{"compound": "lanthanum copper silicide (LaCuSi)", "space_group": "P63/mmc, no. 194", "method": "r2SCAN", "La-site Vzz [×10²¹ V/m²]": -4.80, "(Vxx − Vyy)/Vzz at the La site": 0.00, "size of the La NMR quadrupolar coupling CQ [MHz]": 23.9, "highest pure quadrupole resonance frequency of lanthanum [MHz]": 5.12, "Cu-site Vzz [×10²¹ V/m²]": 9.41, "(Vxx − Vyy)/Vzz at the Cu site": 0.00}
{"compound": "yttrium scandium rhodium germanide (Y2ScRh4Ge3)", "space_group": "P-4m2, no. 115", "method": "r2SCAN", "Y-site Vzz [×10²¹ V/m²]": 3.23, "(Vxx − Vyy)/Vzz at the Y site": 0.05, "Sc-site Vzz [×10²¹ V/m²]": 1.74, "(Vxx − Vyy)/Vzz at the Sc site": 0.00, "size of the Sc NMR quadrupolar coupling CQ [MHz]": 9.24, "highest pure quadrupole resonance frequency of scandium [MHz]": 1.98}
{"compound": "tin phosphide (SnP7)", "space_group": "P21/c, no. 14", "method": "r2SCAN", "Sn-site Vzz [×10²¹ V/m²]": -15.2, "(Vxx − Vyy)/Vzz at the Sn site": 0.14}
{"compound": "sodium cadmium gallium fluoride (NaCd2GaF8)", "space_group": "Cmmm, no. 65", "method": "r2SCAN", "Ga-site Vzz [×10²¹ V/m²]": 3.65, "(Vxx − Vyy)/Vzz at the Ga site": 0.44, "size of the Ga NMR quadrupolar coupling CQ [MHz]": 15.1, "highest pure quadrupole resonance frequency of gallium [MHz]": 7.79}
{"compound": "sodium scandium indium sulfide (Na4ScIn3S8)", "space_group": "R-3m, no. 166", "method": "r2SCAN", "Sc-site Vzz [×10²¹ V/m²]": 0.32, "(Vxx − Vyy)/Vzz at the Sc site": 0.00, "size of the Sc NMR quadrupolar coupling CQ [MHz]": 1.70, "highest pure quadrupole resonance frequency of scandium [MHz]": 0.365, "In-site Vzz [×10²¹ V/m²]": -1.21, "(Vxx − Vyy)/Vzz at the In site": 0.43}
{"compound": "NbNi8RhAl2", "space_group": "P4/mmm", "method": "r2SCAN", "Al-site Vzz [×10²¹ V/m²]": 0.00}
{"compound": "Al2ZnSeS3", "space_group": "P1, no. 1", "method": "r2SCAN", "Zn-site Vzz [×10²¹ V/m²]": 1.09, "(Vxx − Vyy)/Vzz at the Zn site": 0.52, "size of the Zn NMR quadrupolar coupling CQ [MHz]": 3.21, "highest pure quadrupole resonance frequency of zinc [MHz]": 0.918, "Se-site Vzz [×10²¹ V/m²]": -14.9, "(Vxx − Vyy)/Vzz at the Se site": 0.23}
{"compound": "barium gallium antimonide (BaGaSb)", "space_group": "P3m1, no. 156", "method": "r2SCAN+rVV10", "Ba-site Vzz [×10²¹ V/m²]": 3.24, "(Vxx − Vyy)/Vzz at the Ba site": 0.00, "size of the Ba NMR quadrupolar coupling CQ [MHz]": 18.5, "highest pure quadrupole resonance frequency of barium [MHz]": 9.23, "Ga-site Vzz [×10²¹ V/m²]": -3.19, "(Vxx − Vyy)/Vzz at the Ga site": 0.00}